DFT results

Within PBEsol, SiGe (Imm2) (+1.6% uniaxial strain along [100], other dimensions held) is found to have a calculated E<sub>g</sub> of 0.25 eV. As measured, Si0.5Ge0.5 (alloy, amorphous) has an optical gap of 1.45 eV (film, hydrogenated a-Si,Ge:H, about 50 at.% Ge, glow discharge, Tauc plot).
Within LDA, FeCoPd<sub>2</sub>B<sub>4</sub> (Pm) is found to have an average volume per atom of 8.7 Å^3/atom.